First-principles data

atomic Si on the Al-terminated Al3Ta(110) surface, 1.4 Si atoms/nm², most stable site | rev-vdW-DF2 (remark: this method missed its lab check on pure metals; metastable, as a structure with a displaced host atom lies lower) | adsorption energy (Si taken from solid Si, negative if exothermic) 0.62 eV
transition state of the gas-phase abstraction Mo(PhEt)2 + H → Mo(cyclo[C(CH2CH2)CHCHCHCHCH])(PhEt) + H2, doublet path; PhEt: ethylbenzene | ωB97X-D3(BJ) | C-H distance (breaking bond) 1.38 Å | Mayer bond order (MBO) of the C–H bond being broken 0.45 | length of the forming H–H bond 0.93 Å | MBO of the forming H–H bond 0.54